| Compound | Symmetry | System | Theory | Calculated widest band gap in the vicinity of the Fermi level [eV] | Calculated HOMO-LUMO energy gap ΔEHL [eV] |
|---|---|---|---|---|---|
| Ga5AlPAs5 | Cm, #8 | antimony-for-arsenic substitution (site 4 of 5), on 1 of 20 sublattice sites | HSE06 | 1.565 | 1.565 |